Mo-site-doped 2H-MoSe2 (P63/mmc) with an atomic ratio Ta/(Mo + Ta) of 4.17% (6.7×10²⁰ cm⁻³), bulk layered material, ordered neutral dopants, lattice constants fixed at pristine r2SCAN+rVV10 values, SOC neglected / TASK on r2SCAN+rVV10 geometries (remark: not checked against measurements) / v_doped/v_undoped (band velocity at the Fermi surface, supercell folding corrected): 0.92 / unfolded-band spectral weight at kF: 75 % / Ta character of the band at the Fermi surface: 5.8 % / Fermi-surface band character from the original atom on the dopant site, before substitution: 3.2 %
heavily Sn-doped In2O3 (Ia-3) with 3.12% substitution on the In sublattice (9.5×10²⁰ cm⁻³), ordered array of neutral impurities, 6 nearest-neighbor O, pure host's r2SCAN lattice, local symmetry -3, spin-orbit coupling neglected / HSE06 on r2SCAN geometries (remark: not checked against measurements; another form is close in energy, and other methods may prefer it) / v_doped/v_undoped (band velocity at the Fermi surface, supercell folding corrected): 1.01 / unfolded-band spectral weight at kF: 98 % / Sn character of the band at the Fermi surface: 3.1 % / Fermi-surface band character from the original atom on the dopant site, before substitution: 1.7 %
4H polytype of SiC (P6₃mc) with antimony substituted for 2.78% of its silicon atoms (1.3×10²¹ dopants per cm³), periodic supercell, dopant charge state q = 0, k site next to 4 C, undoped r2SCAN cell parameters, site point group 3m, SOC not included / TASK on r2SCAN geometries (remark: not checked against measurements; another form is close in energy, and other methods may prefer it) / v_doped/v_undoped (band velocity at the Fermi surface, supercell folding corrected): 1.01 / unfolded-band spectral weight at kF: 96 % / Sb character of the band at the Fermi surface: 8.0 % / Fermi-surface band character from the original atom on the dopant site, before substitution: 1.8 %
P-4m2 phase of Si3Ge with indium substituted for 1.56% of its germanium atoms (1.9×10²⁰ dopants per cm³), ordered alloy, neutral dopants in a periodic supercell, undoped r2SCAN lattice parameters, without SOC / LAK on r2SCAN geometries (remark: not checked against measurements; the mass is rough, as the band is strongly mixed) / v_doped/v_undoped (band velocity at the Fermi surface, supercell folding corrected): 0.91
ZnO (P63mc) with Ta on 2.08% of the Zn sites (8.8×10²⁰ cm⁻³), periodic array of neutral dopants, at the undoped r2SCAN lattice, site symmetry 3m, no spin-orbit coupling / LAK on r2SCAN geometries (remark: not checked against measurements) / v_doped/v_undoped (band velocity at the Fermi surface, supercell folding corrected): 0.86 / unfolded-band spectral weight at kF: 73 % / Ta character of the band at the Fermi surface: 1.8 % / Fermi-surface band character from the original atom on the dopant site, before substitution: 0.9 %
4H polytype of SiC (P6₃mc) with boron substituted for 2.78% of its silicon atoms (1.3×10²¹ dopants per cm³), ordered neutral h-site dopants, 4 C neighbors, undoped-host lattice (r2SCAN), site sym. 3m, w/o SOC / LAK on r2SCAN geometries (remark: not checked against measurements; another form is close in energy, and other methods may prefer it) / v_doped/v_undoped (band velocity at the Fermi surface, supercell folding corrected): 1.01 / unfolded-band spectral weight at kF: 88 % / B character of the band at the Fermi surface: 2.2 % / Fermi-surface band character from the original atom on the dopant site, before substitution: 0.7 %
GaAs (F-43m) at a substitutional Se doping level of 3.4×10²⁰ cm⁻³ (As-site dopant fraction x = 1.56%), regularly spaced neutral dopants, constrained to the pristine r2SCAN cell, no SO coupling / TASK on r2SCAN geometries (remark: not checked against measurements) / v_doped/v_undoped (band velocity at the Fermi surface, supercell folding corrected): 0.97 / unfolded-band spectral weight at kF: 98 % / Se character of the band at the Fermi surface: 3.5 % / Fermi-surface band character from the original atom on the dopant site, before substitution: 0.6 %
InP (F-43m) at a substitutional Be doping level of 6.1×10²⁰ cm⁻³ (In-site dopant fraction x = 3.12%), regular array of uncharged dopant atoms, r2SCAN+rVV10-optimized cell of the undoped host, spin-orbit effects omitted / TASK on r2SCAN geometries (remark: not checked against measurements) / v_doped/v_undoped (band velocity at the Fermi surface, supercell folding corrected): 0.97 / unfolded-band spectral weight at kF: 98 % / Be character of the band at the Fermi surface: 0.4 % / Fermi-surface band character from the original atom on the dopant site, before substitution: 0.8 %
GaN (P63mc) at a doping level of 2.7×10²¹ cm⁻³ (6.25% substitution of Ga by Be), regularly spaced neutral dopants, constrained to the pristine r2SCAN cell, no SO coupling / LAK on r2SCAN geometries (remark: not checked against measurements) / v_doped/v_undoped (band velocity at the Fermi surface, supercell folding corrected): 0.95 / unfolded-band spectral weight at kF: 77 % / Be character of the band at the Fermi surface: 1.4 % / Fermi-surface band character from the original atom on the dopant site, before substitution: 1.5 %
InP (F-43m) with Cd on 3.7% of the In sites (7.3×10²⁰ cm⁻³), periodic array of neutral dopants, at the undoped r2SCAN+rVV10 lattice, no spin-orbit coupling / TASK on r2SCAN geometries (remark: not checked against measurements) / v_doped/v_undoped (band velocity at the Fermi surface, supercell folding corrected): 0.98 / unfolded-band spectral weight at kF: 92 % / Cd character of the band at the Fermi surface: 3.6 % / Fermi-surface band character from the original atom on the dopant site, before substitution: 0.9 %
SiGe (F-43m) at a substitutional Al doping level of 8.7×10²⁰ cm⁻³ (Ge-site dopant fraction x = 3.7%), ordered alloy, neutral dopants in a periodic supercell, undoped r2SCAN lattice parameters, without SOC / LAK on r2SCAN geometries (remark: not checked against measurements) / v_doped/v_undoped (band velocity at the Fermi surface, supercell folding corrected): 0.98 / unfolded-band spectral weight at kF: 92 % / Al character of the band at the Fermi surface: 3.6 % / Fermi-surface band character from the original atom on the dopant site, before substitution: 2.2 %
GaN:Cd (P6_3mc, N_Cd = 9.2×10²⁰ cm⁻³, substitutional on 2.08% of the Ga sublattice), regularly spaced neutral dopants, constrained to the pristine r2SCAN cell, no SO coupling / TASK on r2SCAN geometries (remark: not checked against measurements; the mass is rough, as the band is strongly mixed) / v_doped/v_undoped (band velocity at the Fermi surface, supercell folding corrected): 0.77
4H polytype of SiC (P6₃mc) with phosphorus substituted for 2.08% of its carbon atoms (1.0×10²¹ dopants per cm³), ordered neutral h-site dopants, 4 Si neighbors, undoped-host lattice (r2SCAN), site sym. 3m, w/o SOC / HSE06 on r2SCAN geometries (remark: not checked against measurements; another form is close in energy, and other methods may prefer it) / v_doped/v_undoped (band velocity at the Fermi surface, supercell folding corrected): 0.98 / unfolded-band spectral weight at kF: 97 % / P character of the band at the Fermi surface: 2.7 % / Fermi-surface band character from the original atom on the dopant site, before substitution: 0.4 %
R3m-phase InGaZnO4 doped on the In site at Si/(Si + In) = 25 at.% (3.1×10²¹ Si atoms/cm³), non-SOC calculation, crystal with distinct Ga and Zn layers, ordered array of charge-neutral dopants, undoped lattice constants from r2SCAN / DFT-r2SCAN (remark: not checked against measurements) / v_doped/v_undoped (band velocity at the Fermi surface, supercell folding corrected): 0.92 / unfolded-band spectral weight at kF: 86 % / Si character of the band at the Fermi surface: 1.9 % / Fermi-surface band character from the original atom on the dopant site, before substitution: 6.0 %
3C-SiC (F-43m) with N on 1.56% of the C sites (7.6×10²⁰ cm⁻³), periodic array of neutral dopants, at the undoped r2SCAN lattice, no spin-orbit coupling / TASK on r2SCAN geometries (remark: not checked against measurements) / v_doped/v_undoped (band velocity at the Fermi surface, supercell folding corrected): 1 / unfolded-band spectral weight at kF: 97 % / N character of the band at the Fermi surface: 1.2 % / Fermi-surface band character from the original atom on the dopant site, before substitution: 0.4 %
ZnO (P63mc) at a doping level of 1.2×10²¹ cm⁻³ (2.78% substitution of Zn by La), regularly spaced neutral dopants, constrained to the pristine r2SCAN cell, no SO coupling / HSE06 on r2SCAN geometries (remark: not checked against measurements) / v_doped/v_undoped (band velocity at the Fermi surface, supercell folding corrected): 1.02 / unfolded-band spectral weight at kF: 94 % / La character of the band at the Fermi surface: 1.2 % / Fermi-surface band character from the original atom on the dopant site, before substitution: 1.3 %
R3m-phase InGaZnO4 doped on the Zn site at Ca/(Ca + Zn) = 11.1 at.% (1.4×10²¹ Ca atoms/cm³), non-SOC calculation, crystal with distinct Ga and Zn layers, ordered array of charge-neutral dopants, undoped lattice constants from r2SCAN / HSE06 on r2SCAN geometries (remark: not checked against measurements) / relative conduction band velocity at EF assuming one electron per dopant (doped over undoped, with the dopant-array band-folding correction): 0.99 / unfolded CB spectral weight at EF assuming 1 e⁻ per dopant: 97 % / site-projected CB weight on Ca (at the filling level for 1 electron/dopant): 0.3 % / CB weight on replaced host atom (undoped, at EF for n = N_dopant): 0.9 %
R3m-phase InGaZnO4 doped on the In site at Ge/(Ge + In) = 11.1 at.% (1.4×10²¹ Ge atoms/cm³), non-SOC calculation, crystal with distinct Ga and Zn layers, ordered array of charge-neutral dopants, undoped lattice constants from r2SCAN / HSE06 on r2SCAN geometries (remark: not checked against measurements) / v_doped/v_undoped (band velocity at the Fermi surface, supercell folding corrected): 1.02 / unfolded-band spectral weight at kF: 95 % / Ge character of the band at the Fermi surface: 4.2 % / Fermi-surface band character from the original atom on the dopant site, before substitution: 2.9 %
heavily Al-doped In2O3 (Ia-3) with 3.12% substitution on the In sublattice (9.5×10²⁰ cm⁻³), ordered array of neutral impurities, 6 nearest-neighbor O, pure host's r2SCAN lattice, local symmetry -3, spin-orbit coupling neglected / DFT-r2SCAN (remark: not checked against measurements; another form is close in energy, and other methods may prefer it) / relative conduction band velocity at EF assuming one electron per dopant (doped over undoped, with the dopant-array band-folding correction): 0.98 / unfolded CB spectral weight at EF assuming 1 e⁻ per dopant: 99 % / site-projected CB weight on Al (at the filling level for 1 electron/dopant): 0.5 % / CB weight on replaced host atom (undoped, at EF for n = N_dopant): 1.8 %
Al-substituted 3C-SiC (F-43m, 0.926% of the Si sublattice, dopant concentration 4.5×10²⁰ cm⁻³), regularly spaced neutral dopants, constrained to the pristine r2SCAN cell, no SO coupling / DFT-r2SCAN (remark: not checked against measurements) / v_doped/v_undoped (band velocity at the Fermi surface, supercell folding corrected): 0.94 / unfolded-band spectral weight at kF: 82 % / Al character of the band at the Fermi surface: 1.6 % / Fermi-surface band character from the original atom on the dopant site, before substitution: 0.3 %
Si3Ge (P-4m2) with Bi on 0.694% of the Si sites (2.5×10²⁰ cm⁻³), ordered alloy, periodic array of neutral dopants, site beside 2 Si and 2 Ge, at the undoped r2SCAN lattice, site symmetry mm2, no spin-orbit coupling / LAK on r2SCAN geometries (remark: not checked against measurements; another form is close in energy, and other methods may prefer it) / v_doped/v_undoped (band velocity at the Fermi surface, supercell folding corrected): 0.97 / unfolded-band spectral weight at kF: 90 % / Bi character of the band at the Fermi surface: 2.9 % / Fermi-surface band character from the original atom on the dopant site, before substitution: 0.5 %
ZnO (P63mc) at a doping level of 2.6×10²¹ cm⁻³ (6.25% substitution of Zn by La), regularly spaced neutral dopants, constrained to the pristine r2SCAN cell, no SO coupling / TASK on r2SCAN geometries (remark: not checked against measurements) / v_doped/v_undoped (band velocity at the Fermi surface, supercell folding corrected): 0.99 / unfolded-band spectral weight at kF: 85 % / La character of the band at the Fermi surface: 5.7 % / Fermi-surface band character from the original atom on the dopant site, before substitution: 2.7 %
GaN:Zn (P6_3mc, N_Zn = 9.2×10²⁰ cm⁻³, substitutional on 2.08% of the Ga sublattice), regularly spaced neutral dopants, constrained to the pristine r2SCAN cell, no SO coupling / TASK on r2SCAN geometries (remark: not checked against measurements) / v_doped/v_undoped (band velocity at the Fermi surface, supercell folding corrected): 0.89 / unfolded-band spectral weight at kF: 74 % / Zn character of the band at the Fermi surface: 6.4 % / Fermi-surface band character from the original atom on the dopant site, before substitution: 0.5 %
SiGe (F-43m) at a substitutional Al doping level of 3.7×10²⁰ cm⁻³ (Si-site dopant fraction x = 1.56%), ordered alloy, neutral dopants in a periodic supercell, undoped r2SCAN lattice parameters, without SOC / DFT-r2SCAN (remark: not checked against measurements) / v_doped/v_undoped (band velocity at the Fermi surface, supercell folding corrected): 0.98 / unfolded-band spectral weight at kF: 94 % / Al character of the band at the Fermi surface: 1.6 % / Fermi-surface band character from the original atom on the dopant site, before substitution: 0.6 %